First-principles data

Q: What does LAK on r²SCAN geometries give for an O vacancy holding two H (charge +1; as two H on metals; the missing O was bonded to 1 In, 1 Ga and 1 Zn; nearest metals Zn at 1.7 Å, Ga at 2.0 Å, In at 2.3 Å, Ga at 2.8 Å and Zn at 3.6 Å) in amorphous multicomponent oxide with In, Ga and Zn cations in a mole ratio of 2:1:1 (remark: not checked against measurements; a learned potential made the glass; the structure isn't a minimum in HSE06; this form is never the stable one in HSE06)?
A: The rms width of the whole ESR spectrum from In, Ga and H hyperfine coupling is 16.7 mT, the overall ESR hyperfine broadening from In, Ga and H nuclei (standard deviation σ, single dominant nucleus excluded) is 12.1 mT and the spin participation number divided by the number of atoms in the cell (N ≈ 170) is 0.056.